Simulation summary

Ga₂Li₃ (R3̄m); PBEsol; lattice constant a 4.306 Å; lattice constant c 13.68 Å; density 3.634 g/cm³; mean distance to the nearest neighbour 2.638 Å [expt.: a = 4.367, c = 13.896 Å (Al2Li3 type)]
silver subfluoride (Ag₂F), uniaxially strained by +1% along [11̄00]; PBEsol; lattice constant a 2.963 Å; lattice constant c 5.730 Å; density 9.011 g/cm³; mean distance to the nearest neighbour 2.454 Å; shortest distance from F to its first shell of neighbours 2.454 Å; longest distance from F to its first shell of neighbours 2.457 Å [expt.: unstrained Ag2F (CdI2 type, P-3m1): a = 3, c = 5.73 Å; unstrained Ag2F (P-3m1): density 8.57 g/cm³]
cristobalite-type boron orthophosphate; PBEsol; lattice constant a 4.385 Å; lattice constant c 6.674 Å; density 2.738 g/cm³; mean distance to the nearest neighbour 1.478 Å; shortest distance from P to its first shell of neighbours 1.538 Å; longest distance from P to its first shell of neighbours 1.538 Å [expt.: a = 4.33 Å (powder, X-ray diffraction), density 2.81 g/cm³]
cubic potassium zinc trifluoride; PBEsol; lattice constant a 4.047 Å; density 4.045 g/cm³; mean distance to the nearest neighbour 2.191 Å [expt.: a = 4.055 Å (cubic perovskite, X-ray diffraction), density 4.02 g/cm³ (perovskite)]
rock-salt tantalum(IV) carbide, external pressure of 5 GPa; PBEsol; lattice constant a 4.419 Å; density 14.85 g/cm³; mean distance to the nearest neighbour 2.210 Å; shortest distance from Ta to its first shell of neighbours 2.210 Å; longest distance from Ta to its first shell of neighbours 2.210 Å; change in volume -1.404 % [expt.: TaC (Fm-3m) at ambient pressure: a = 4.456 Å; TaC (NaCl type, Fm-3m) at ambient pressure: density 14.5 g/cm³ (X-ray density)]
D022 titanium trialuminide, uniaxially strained by -1% along [110]; PBEsol; lattice constant a 3.798 Å; lattice constant c 8.564 Å; density 3.463 g/cm³; mean distance to the nearest neighbour 2.672 Å; shortest distance from Al to its first shell of neighbours 2.672 Å; longest distance from Al to its first shell of neighbours 2.862 Å [expt.: unstrained TiAl3 (I4/mmm): density 3.36 g/cm³; unstrained TiAl3 (tI8, I4/mmm): a = 3.84, c = 8.596 Å]
Ti (titanium) (Fm3̄m); PBEsol; lattice constant a 4.048 Å; density 4.793 g/cm³; mean distance to the nearest neighbour 2.862 Å [expt.: Ti (P63/mmc): density 4.5 g/cm³ (wire); Ti (fcc, Fm-3m): a = 4.02 Å (film, nanostructure, nanocrystalline, initial growth stage, ion-beam sputtered)]
zinc-blende aluminium arsenide (F4̄3m); PBEsol; lattice constant a 5.674 Å; density 3.706 g/cm³; mean distance to the nearest neighbour 2.457 Å; shortest distance from As to its first shell of neighbours 2.457 Å; longest distance from As to its first shell of neighbours 2.457 Å [expt.: a = 5.662 Å, density 3.76 g/cm³ (zincblende, calculated from lattice parameter)]